## Ge (Fd-3m) with Bi on 0.463% of the Ge sites (2.0×10²⁰ cm⁻³), periodic array of neutral dopants, at the undoped r2SCAN lattice, no spin-orbit coupling, conduction band edge taken at L
TASK on r2SCAN geometries results
remark: not checked against measurements
shift on doping of the lowest level into which the conduction band edge splits: -0.111 eV
spectral weight of the lowest level into which the conduction band edge splits: 23 %
shift on doping of the second-lowest level into which the conduction band edge splits: -0.015 eV
spectral weight of the second-lowest level into which the conduction band edge splits: 75 %